Computed values

[HSE06 ΔSCF on r2SCAN+rVV10 geometries] amorphous SiO₂ surface at a coverage of 4.1 OH per nm², O atom (in a molecule with no bond to the surface; bonded to C; accepting 2 H bonds from O) of intact adsorbed benzaldehyde, adsorbed at an areal density of 0.69/nm² (remark: its lab check passed, but had no case like this; one small patch, and a learned potential made the glass; the surface is metastable, as it has a lower form; at best metastable, as a reacted form is lower): O 1s core-electron binding energy (CEBE) from the adsorbate-free substrate's vacuum level on a scale anchored to one measured line = 537.99 eV, O 1s binding energy shift relative to the substrate peak = -0.18 eV
[PBEsol ΔSCF on r2SCAN+rVV10 geometries] clean (1̄11) face of ZrO₂ in the monoclinic phase, surface O atom (bonded to 2 Zr, and to Cl of the adsorbate; 0.1 Å above the adsorbate-free surface's top heavy atom) beside reacted Cl2 (split into Cl (on O) and Cl (on Zr)), adsorbed at an areal density of 0.75/nm² (remark: its lab check passed, but had no case like this; other products may be lower; less sure, as electrons probably drifted into a level that the hole pulls down): O 1s core-electron binding energy (CEBE) from the adsorbate-free substrate's vacuum level on a scale anchored to one measured line = 537.38 eV, O 1s binding energy shift relative to the substrate peak = 2.04 eV
[r2SCAN ΔSCF on r2SCAN+rVV10 geometries] clean RuAl(110) slab, O atom (bonded to Al and 2 Ru of the surface; one of 3 alike) of reacted O3 (split into 3 × O (on Al and Ru)), adsorbed at an areal density of 1.00/nm² (remark: its lab check passed, but had no case like this; other products may be lower): O 1s BE (vs. EF, one-point calibration to experiment) = 529.68 eV
[HSE06 ΔSCF on r2SCAN+rVV10 geometries] Si₀.₅Ge₀.₅(100)-(2×1):H with one H per dimer atom, O atom (in C4H9O; bonded to C, and to Si of the surface) of reacted butanal (turned into C4H9O (with H from the slab, on Si)), adsorbed at an areal density of 0.82/nm² (remark: one random arrangement of the alloy; other products may be lower): O 1s core-electron binding energy (CEBE) from the adsorbate-free substrate's vacuum level on a scale anchored to one measured line = 536.13 eV
[PBEsol ΔSCF on r2SCAN+rVV10 geometries] amorphous Al2O3 with 7.2 OH per nm², O atom (in a molecule with no bond to the surface; bonded to Ru; one of 4 alike) of intact adsorbed RuO4, coverage 0.90 per nm² (remark: its lab check passed, but had no case like this; one small patch, and a learned potential made the glass; the surface is metastable, as it has a lower form; less sure, as electrons probably drifted into a level that the hole pulls down; a charge-transfer final state, so the main line may lie higher): O 1s core-electron binding energy (CEBE) from the adsorbate-free substrate's vacuum level on a scale anchored to one measured line = 536.76 eV, O 1s binding energy shift relative to the substrate peak = 0.71 eV
[PBEsol ΔSCF on r2SCAN+rVV10 geometries] uncovered (111) face of CoSi₂ with a terminal silicon–cobalt–silicon trilayer, O atom (in C5MoO5; bonded to C; one of 5 alike) of reacted Mo(CO)6 (split into C5MoO5 (on Co and Si) and CO (on Co)), adsorbed at an areal density of 0.91/nm² (remark: its lab check passed, but had no case like this; other products may be lower; a charge-transfer final state, so the main line may lie higher): O 1s BE (vs. EF, one-point calibration to experiment) = 532.56 eV
[RPBE ΔSCF on r2SCAN+rVV10 geometries] Mo(110)-(2×1) with 0.5 ML of O in threefold hollow sites, O atom (bonded to C, and to 2 Mo of the surface) of intact adsorbed tricarbonyl(2,3-dimethylbutadiene)ruthenium, adsorbed at an areal density of 0.89/nm² (remark: its lab check passed, but had no case like this; at best metastable, as a reacted form is lower): O 1s BE (vs. EF, one-point calibration to experiment) = 531.29 eV
[r2SCAN ΔSCF on r2SCAN+rVV10 geometries] bare Ru(0001), O atom (in Cl3MoO; bonded to Mo, and to Ru of the surface) of the adsorbed product of the step MoOCl4 → MoOCl3* + Cl*, coverage 0.99 per nm² (remark: its lab check passed, but had no case like this; the product may have lower forms): O 1s BE (vs. EF, one-point calibration to experiment) = 529.90 eV
[HSE06 ΔSCF on r2SCAN+rVV10 geometries] amorphous InGaZnO₄ surface at a coverage of 6.9 OH per nm², surface O atom (bonded to H and Ga, and to Ga of the adsorbate; donating an H bond to O; level with the adsorbate-free surface's top heavy atom) beside intact adsorbed GaMe3, adsorbed at an areal density of 0.86/nm² (remark: its lab check passed, but had no case like this; one small patch, and a learned potential made the glass; the surface is metastable, as it has a lower form; at best metastable, as a reacted form is lower): O 1s core-electron binding energy (CEBE) from the adsorbate-free substrate's vacuum level on a scale anchored to one measured line = 536.82 eV, O 1s binding energy shift relative to the substrate peak = 2.29 eV
[PBEsol ΔSCF on r2SCAN+rVV10 geometries] TiO₂(001) (anatase, hydroxylated, terminal OH at 4.7 nm⁻²), surface O atom (bonded to 2 Ti, and to Ti of the adsorbate; 0.9 Å below the adsorbate-free surface's top heavy atom) beside the adsorbed product of the step O-H* + TiCl4 → O-TiCl3* + HCl, adsorbed at an areal density of 0.78/nm² (remark: its lab check passed, but had no case like this; the real surface's full reconstruction is left out; the product may have lower forms): O 1s core-electron binding energy (CEBE) from the adsorbate-free substrate's vacuum level on a scale anchored to one measured line = 535.73 eV, O 1s binding energy shift relative to the substrate peak = 0.05 eV
[r2SCAN ΔSCF on r2SCAN+rVV10 geometries] 0.25 ML O(fcc)/Ir(111)-(2×2), O atom (in C2H5O; bonded to C, and to Ir of the surface) of reacted Si(OEt)4 (split into C6H15O3Si (on Ir and O) and C2H5O (on Ir)), adsorbed at an areal density of 0.98/nm² (remark: its lab check passed, but had no case like this; other products may be lower): O 1s BE (vs. EF, one-point calibration to experiment) = 529.55 eV
[PBEsol ΔSCF on r2SCAN geometries] (001)-oriented monoclinic HfO₂ between (001)-oriented Ti₃AlC electrodes, O atom (bonded to 1 Al at 1.90 Å, 2 Hf at 2.05 to 2.17 Å and 1 Ti at 2.33 Å; 1.6 Å into the monoclinic HfO2(001) from the electrode's outer plane) in a stack (remark: atoms' shifts narrowly missed their lab check; one small model of the interface; the stack's own moments are left out; the oxide's binding energies are probably too high): O 1s BE (vs. EF, calibrated to one measured line) = 531.67 eV
[LAK ΔSCF on r2SCAN geometries] TiN(001)/amorphous Al₂O₃/TiN(001) with an excess of 5.2 O atoms nm⁻², O atom (bonded to 1 Ti at 1.80 Å and 2 Al at 1.88 to 1.96 Å; 1.9 Å into the amorphous Al2O3 from the electrode's outer plane) in a stack (remark: atoms' shifts narrowly missed their lab check; one small model of the interface; the stack has a lower, rebuilt form; the oxide's binding energies are probably too high): O 1s BE (vs. EF, calibrated to one measured line) = 529.96 eV
[r2SCAN ΔSCF on r2SCAN+rVV10 geometries] clean NiAl(110) slab, O atom (in C5O5W; bonded to C; one of 4 alike) of reacted W(CO)6 (split into C5O5W (on Al and Ni) and CO (on Ni)), adsorbed at an areal density of 1.08/nm² (remark: its lab check passed, but had no case like this; other products may be lower): O 1s BE (vs. EF, one-point calibration to experiment) = 532.42 eV
[PBEsol ΔSCF on r2SCAN geometries] metal-insulator-metal structure with Pt(111) electrodes and an amorphous SiO₂ dielectric, O atom (bonded to 1 Si at 1.62 Å and 2 Pt at 2.15 to 2.23 Å; 1.7 Å into the amorphous SiO2 from the electrode's outer plane) in a stack (remark: atoms' shifts narrowly missed their lab check; one small model of the interface; the stack has a lower, rebuilt form; the oxide's binding energies are probably too high): O 1s BE (vs. EF, calibrated to one measured line) = 530.06 eV
[r2SCAN ΔSCF on r2SCAN+rVV10 geometries] surface-hydroxylated m-HfO₂(1̄11) (2.3 OH_t and 2.3 OH_br per nm²), surface O atom (bonded to 3 Hf, and to Hf of the adsorbate; 1.3 Å below the adsorbate-free surface's top heavy atom) beside the adsorbed product of the step O-Hf(NEt2)3* + H2O → O-Hf(NEt2)2(OH)* + HNEt2 (earlier: Hf(NEt2)4 binds at O-H and loses NEt2 as HNEt2), adsorbed at an areal density of 0.76/nm² (remark: its lab check passed, but had no case like this; the product may have lower forms): O 1s core-electron binding energy (CEBE) from the adsorbate-free substrate's vacuum level on a scale anchored to one measured line = 535.09 eV, O 1s binding energy shift relative to the substrate peak = -0.12 eV, initial-state component of the O 1s binding energy shift with respect to the substrate line = -0.15 eV, final-state (screening) contribution to the O 1s binding energy shift from the substrate line = 0.03 eV
[PBEsol ΔSCF on r2SCAN+rVV10 geometries] fluorinated (111) surface of cubic bixbyite Y₂O₃ with 3.1 bridging F atoms per nm², surface O atom (bonded to 3 Y; 0.5 Å below the surface's top heavy atom; one of 9 alike) (remark: its lab check passed, but had no case like this): EB(O 1s) (E_vac = 0, calibrated to one experimental line) = 533.75 eV, O 1s binding energy shift relative to the substrate peak = -0.47 eV
[r2SCAN ΔSCF on r2SCAN+rVV10 geometries] (2×1)-reconstructed Si(100) surface with one Si–OH and one Si–H per dimer, all Si–OH on the same side of the row, surface O atom (bonded to Si, and to Zr of the adsorbate; level with the adsorbate-free surface's top heavy atom) beside reacted Zr(NMe2)4 (turned into C8H25N4Zr (with H from the slab, on O)), adsorbed at an areal density of 0.85/nm² (remark: its lab check passed, but had no case like this; other products may be lower): O 1s core-electron binding energy (CEBE) from the adsorbate-free substrate's vacuum level on a scale anchored to one measured line = 534.91 eV
[RPBE ΔSCF on r2SCAN+rVV10 geometries] clean, distorted cubic TaN(100) surface, O atom (bonded to N, and to Ta of the surface) of intact adsorbed N2O, adsorbed at an areal density of 0.65/nm² (remark: its lab check passed, but had no case like this; the thin slab distorts; the surface is metastable, as it has a lower form; the slab is probably too thin, so it may be 0.4 eV off; at best metastable, as a reacted form is lower): O 1s BE (vs. EF, one-point calibration to experiment) = 530.83 eV
[RPBE ΔSCF on r2SCAN+rVV10 geometries] clean RuO₂(110) slab: bulk O 1s binding energy (interior line, referenced to the Fermi level, calibrated to one measured line) = 529.54 eV
[PBEsol ΔSCF on r2SCAN+rVV10 geometries] bare W(110), O atom (bonded to Mo, and to 2 W of the surface) of intact adsorbed MoO2Cl2, coverage 0.88 per nm² (remark: its lab check passed, but had no case like this; partly dissociated, with a bond stretched by over 18%; at best metastable, as a reacted form is lower): O 1s BE (vs. EF, one-point calibration to experiment) = 530.51 eV
[RPBE ΔSCF on r2SCAN+rVV10 geometries] clean TiN(100) slab, O atom (bonded to C and Si, and to Ti of the surface) of intact adsorbed SiMe3(OEt), adsorbed at an areal density of 0.86/nm² (remark: its lab check passed, but had no case like this; the hole is probably overscreened in this small cell): O 1s BE (vs. EF, one-point calibration to experiment) = 533.86 eV
[RPBE ΔSCF on r2SCAN+rVV10 geometries] bare Cu(100), O atom (in O2; bonded to O, and to 2 Cu of the surface; one of 2 alike) of reacted O3 (split into O (on Cu) and O2 (on Cu)), coverage 0.99 per nm² (remark: other products may be lower): O 1s BE (vs. EF, one-point calibration to experiment) = 530.36 eV
[HSE06 ΔSCF on r2SCAN+rVV10 geometries] clean Cu₂O(111) slab (remark: its lab check passed, but had no case like this; another termination may be more stable; the surface is metastable, as it has a lower form): binding energy Eb of the 1s level of interior oxygen approximately 4 Å deep (with respect to the vacuum level, aligned to one measured peak) = 535.67 eV